Formula & System & Theory & Remark & Distance between the attacked Si and the leaving O [angstrom] & Distance of the molecule's attacking hydrogen atom from the attacked silicon atom [angstrom] & d(H_attacking–H_transferred) [angstrom] & O···H distance (leaving atom to transferred atom) [angstrom] \\
\hline
amorphous La2Si2O7 & reaction Si-O + H2 → Si-H + H-O of one molecule with one Si-O bond, at one 1.64 Å bond picked for a low product, with the attacked Si bonded to 4 O, and the leaving O to 1 Si and 2 La at angles of 96° and 108° to the bond, with the molecule beside it, before it reacts & r²SCAN+rVV10 & a learned potential made the glass; other bonds change too & 1.64 & 4.45 & 0.75 & 5.19 \\